Relaxed structures from a DFT study of the reaction HCl* → Cl* + H* on Al-terminated Al3Ti(110) precovered with 11.4 Cl per nm²

They can include metastable forms and reference structures, such as a clean host or a free molecule. Learned potentials proposed many of the starting structures, and made any amorphous part.

A slab (Al66Cl16Ti18), relaxed in rev-vdW-DF2 with the first 48 atoms held:
100
Lattice="10.842 0 0 -2.7105 12.9145 0 0 0 27.5" pbc="T T F"
Al 1.355 2.152 6
Al 4.066 2.152 6
Al 6.776 2.152 6
Al 9.487 2.152 6
Al -1.355 6.457 6
Al 1.355 6.457 6
Al 4.066 6.457 6
Al 6.776 6.457 6
Al -1.355 10.762 6
Al 1.355 10.762 6
Al 4.066 10.762 6
Al 6.776 10.762 6
Al 0 0 7.355
Ti 2.711 0 7.355
Al 5.421 0 7.355
Ti 8.132 0 7.355
Ti 0 4.305 7.355
Al 2.71 4.305 7.355
Ti 5.421 4.305 7.355
Al 8.132 4.305 7.355
Al 0 8.61 7.355
Ti 2.711 8.61 7.355
Al 5.421 8.61 7.355
Ti 8.131 8.61 7.355
Al 1.355 2.152 8.71
Al 4.066 2.152 8.71
Al 6.776 2.152 8.71
Al 9.487 2.152 8.71
Al -1.355 6.457 8.71
Al 1.355 6.457 8.71
Al 4.066 6.457 8.71
Al 6.776 6.457 8.71
Al -1.355 10.762 8.71
Al 1.355 10.762 8.71
Al 4.066 10.762 8.71
Al 6.776 10.762 8.71
Ti 0 0 10.066
Al 2.711 0 10.066
Ti 5.421 0 10.066
Al 8.132 0 10.066
Al 0 4.305 10.066
Ti 2.71 4.305 10.066
Al 5.421 4.305 10.066
Ti 8.132 4.305 10.066
Ti 0 8.61 10.066
Al 2.711 8.61 10.066
Ti 5.421 8.61 10.066
Al 8.131 8.61 10.066
Al 4.104 2.101 11.419
Al 6.767 2.14 11.383
Al -1.359 6.47 11.361
Al 1.385 6.474 11.374
Al 6.78 10.749 11.424
Al -1.401 10.792 11.362
Al 1.38 2.159 11.488
Al 9.48 2.17 11.502
Al 4.074 6.453 11.512
Al 6.777 6.467 11.529
Al 1.316 10.761 11.462
Al 4.082 10.774 11.486
Al 2.826 4.28 12.643
Ti 0.03 4.361 12.708
Ti 2.651 8.652 12.731
Al 5.447 0.041 12.777
Ti 8.172 0.023 12.766
Ti 5.447 4.236 12.786
Al 8.148 4.382 12.803
Al 0.012 8.268 12.812
Ti 8.148 8.633 12.814
Al -2.662 12.91 12.826
Ti 0.021 12.893 12.814
Al 5.383 8.629 12.852
Al -0.675 10.578 13.802
Al 7.118 2.196 13.996
Al 9.289 6.418 14.049
Al 3.437 2.153 14.064
Al 6.575 10.839 14.08
Al 3.552 6.877 14.338
Cl 1.786 5.125 14.534
Cl -0.202 2.963 14.657
Cl 2.764 10.173 14.732
Al 9.303 1.096 14.875
Cl 5.418 5.636 14.944
Al 6.954 7.46 14.903
Al 4.348 12.03 14.899
Al 1.274 12.1 15.041
Al 1.602 0.557 15.284
Cl 5.283 2.695 15.26
Al 1.146 7.876 15.339
Cl 8.462 10.069 15.276
Cl -0.549 6.354 16.11
Cl 8.079 2.447 16.304
Cl 2.397 2.493 16.264
Cl 5.55 10.61 16.259
Cl 10.547 0.31 16.608
Cl 3.012 7.169 16.61
Cl 3.006 12.711 16.581
Cl 0.438 9.301 16.787
Cl 6.901 7.609 17.034
Cl -0.045 12.302 16.969
